Computed values

r2SCAN gives Sn3Si3N8 (Imm2) a bulk modulus of 234 GPa.
r²SCAN+SOC gives the (110) facet of HfCu2In intermetallic (Fm-3m, No. 225) (4.5 Å film) (remark: doubtful: it includes the strain energy of another functional's geometry) a surface energy of 1.5 J/m2.
PBEsol predicts that the (110) facet of Mg3ZrAu2 intermetallic (Pmc21, No. 26) (12.1 Å film) has a computed band gap of 0.0 eV.
r2SCAN predicts that the (110) facet of Zr4CoAg intermetallic (P4/mmm, No. 123) (4.5 Å film) has a density of states within about 0.2 eV of the Fermi level of 0.930 states/eV per atom, a spin polarisation near the Fermi level of 17.48 % and a largest spin moment on one atom of 0.917 μB.
r2SCAN predicts that Ir substituting for Ru in Ba2LaRuO6 (P-1) (1 in 4) (remark: not the ground state) has a net spin moment of the cell of 11 μB and a largest spin moment on one atom of 1.813 μB.
PET-OMAD-S (machine-learned potential) gives In4AlPSb4 (010) (Imm2, No. 44) (11.2 Å film) a surface energy of 0.4 J/m2.
r2SCAN gives La2Ni4GeSi3 (P-4m2, No. 115) a lattice constant a of 4.107 Å and a lattice constant c of 9.678 Å.
HSE06 gives the (010) surface of VNb2TaO8 (Imm2) (3.4 Å film) (remark: not the ground state) a largest spin moment on one atom of 2.238 μB.
r2SCAN predicts that a Fe atom occupying a Cr lattice site in CrRu2Sn intermetallic (R-3m, No. 166) (1 in 8) has a lattice constant a of 4.379 Å, a lattice constant c of 10.71 Å, a mean distance from the doped site to its 8 nearest neighbours of 2.685 Å and a change in volume per atom of 0.013 %.
r²SCAN+SOC predicts that the (100) facet of VMo4 intermetallic (C2/m, No. 12) (6.3 Å film) has a work function of 4.1 eV.
r2SCAN gives Pd7AuAl8 intermetallic (Cm, No. 8) (remark: doubtful: the cell and its end members may not have kept one structure) an energy of mixing from AuAl and PdAl in the Pnma structure of -7.789 meV/atom.
rVV10 gives Hf2ZrSe2Te4 (P3m1) a density of states within about 0.4 eV of the Fermi level of 0.253 states/eV per atom.
PBEsol predicts that a neutral Ge vacancy defect in yttrium palladium germanide Y4Pd3Ge (Pmm2, No. 25) (32-atom cell, from the pure elements) has a formation energy of 2.2 eV.
PBEsol gives Mo4Rh5Zn intermetallic (P4/mmm, No. 123) a bulk modulus of 270 GPa.
r²SCAN+SOC gives the (101) facet of Nb2Cu intermetallic (I4/mcm, No. 140) (9.5 Å film) a work function of 4.1 eV.
HSE06 gives the (110) facet of Co2Pt intermetallic (I4/mmm, No. 139) (5.6 Å film) a net magnetic moment of 1.5 μB/atom.
MS0 gives a neutral Ru vacancy defect (11-fold site) in yttrium ruthenium phosphide YRu6P4 (P-6m2, No. 187) (33-atom cell) a density of states within about 0.4 eV of the Fermi level of 0.454 states/eV per atom.
r2SCAN gives the (101) facet of Ta3WRu2 intermetallic (P4/mmm, No. 123) (12.0 Å film) a mean distance to the nearest neighbour of 2.645 Å, a distance between the film's outermost nuclei of 10.75 Å and a shortest distance between two atoms of 2.496 Å.
PBEsol gives Sn substituting for Si in CrMnIrSi (F-43m) (1 in 8) (remark: doubtful) a density of states within about 0.4 eV of the Fermi level of 0.397 states/eV per atom, a spin polarisation near the Fermi level of 74.32 %, a net spin moment of the cell of 16.02 μB and a largest spin moment on one atom of 2.917 μB.
LDA predicts that Mn4GaC2As (11-20) (P-6m2, No. 187) (7.3 Å film) (remark: doubtful: it includes the strain energy of another functional's geometry) has a surface energy of 2.3 J/m2.
r2SCAN predicts that a (010) film of Ag5Sn intermetallic (about 9 Å thick ({110} on the underlying cubic axes), with Cu for the outermost Ag) (remark: doubtful) has a work function of 4.3 eV.
PET-OMat-S (machine-learned potential) predicts that the tungsten indium oxide WInO4 (C2/m, No. 12) (remark: doubtful: it relaxed to a cell whose proportions differ from the given one's by over 8%) has a volume of 13 Å³/atom.
HSE06 gives the (100) surface of FeBi2F8 (C2/m) (9.3 Å film) a largest spin moment on one atom of 3.410 μB.
PET-OMAD-S (machine-learned potential) gives V4W4Sn intermetallic (Imm2, No. 44) a shear modulus (Hill average) of 74.22 GPa, a Young's modulus (Hill average) of 199.3 GPa, a highest zone-centre vibration of the computed cell of 320.9 cm⁻¹, an energy of mixing from V8Sn and W8Sn in the I4/mmm structure of -55.74 meV/atom, a Poisson's ratio (Hill average) of 0.343 and a longitudinal speed of sound in a polycrystal of 4.878 km/s.
bond-order (force field) gives ordered CdSe0.5Te0.5 (100) (Pmn21, No. 31) (8.9 Å film) a surface energy of 0.6 J/m2.
LDA predicts that GeSeTe (P3m1, No. 156) has a bulk modulus of 49 GPa.
r2SCAN predicts that Ir12CoRu2 intermetallic (I4/m, No. 87) has a computed band gap of 0.0 eV.
PBEsol predicts that In substituting for Cd (next to 1 S and 3 Se) in MgCd5S2Se4 (R3) (1 in 10) has a substitution energy of 1.0 eV.
PBEsol predicts that an Au atom occupying a Sn lattice site in calcium stannate (R-3, No. 148) (12.5% Au) has a net spin moment of the cell of 1 μB and a largest spin moment on one atom of 0.337 μB.
N12 predicts that a Ta atom occupying a Nb lattice site (site 1 of 5) in Nb14ZnSn intermetallic (P4/mmm, No. 123) (1 in 28) has a density of states within about 0.4 eV of the Fermi level of 1.107 states/eV per atom.
r2SCAN gives Hf3ZrMn2GaSb2 (Amm2, No. 38) (remark: not the ground state) a bulk modulus of 93 GPa.
r²SCAN+rVV10 predicts that WMoSSe3 (P2/m, No. 10) (remark: doubtful) has a mean electron effective mass of 0.60 m_e.